Task: estimate the LDA result for monoclinic ordered CdS₀.₂Te₀.₆Se₀.₂ in Pm (remark: doubtful: it includes the strain energy of another functional's geometry).
Answer: ΔE_mix vs. Cm Cd₅STe₄ and Cm Cd₅SSe₄ 7.382 meV atom⁻¹

Task: estimate the HSE result for monoclinic ordered CdS₀.₂Te₀.₃Se₀.₅ in Pm (remark: doubtful: it includes the strain energy of another functional's geometry).
Answer: ΔE_mix vs. Cm Cd₅STe₄ and Cm Cd₅SSe₄ 8.597 meV atom⁻¹